Computed values

With LDA, we obtain for Ba1 Mg2 Sb2 (No. 164) (remark: doubtful: it includes the strain energy of another functional's geometry) an enthalpy of formation of -0.82 eV atom⁻¹. With BLYP, we obtain for a film with its surfaces parallel to the (100) planes of Ni1 Pt1 (roughly 9 Å in thickness, a {111} face of the cubic parent, outermost platinum substituted with copper) an electronic DOS in a window of about ±0.2 eV centered on the Fermi energy of 1.308 states/eV per atom, a spin polarisation in the vicinity of the Fermi level of -63.98 % and a largest local spin magnetic moment μ_spin of 0.699 μB. Calculations on a (10-10)-oriented surface of wurtzite MgSe (14.6-Å-thick slab) with PBEsol yield a CBM depth below vacuum of 3.71 eV. With PBE, we obtain for a (1 0 0)-oriented surface of As2 Fe2 Sr1 (No. 139) (6.0-Å-thick slab) a vacuum work function of 3.65 eV.